Computed values

ωB97M-V/SMD//B3LYP-D4 predicts that the breaking in water of the silicon–oxygen bond of Si(OH)3-OSiH3, a cluster mimicking SiO2, by NH2OH binding through its own oxygen (3 further explicit waters, etchant at 1 mol/L, an alternative to the lowest path found, associative path) (remark: this method missed its lab check) has a Gibbs free energy barrier at 25 °C (largest rise from the reactants or any preceding minimum) of 89.2 kJ/mol.